Simulation summary

Formula, Symmetry, Method, Result
C14 YMg2(11-22) slab, P63/mmc, r2SCAN, electron work function 3.47 eV
CaNi2Zn3, P6/mmm, r2SCAN+rVV10, volumetric mass density 6.45 g/cm3; ΔE vs. competing phases 19 meV atom⁻¹; E_coh 3.13 eV/atom; density of states at the Fermi level 0.46 per eV per atom
Ru4AlGe3, R3, r2SCAN, average vacancy-set energy 1.18 eV
Zr3B4, Immm, r2SCAN, volumetric mass density 6.20 g/cm3; ΔE vs. competing phases 38 meV atom⁻¹; E_coh 6.85 eV/atom; density of states at the Fermi level 0.41 per eV per atom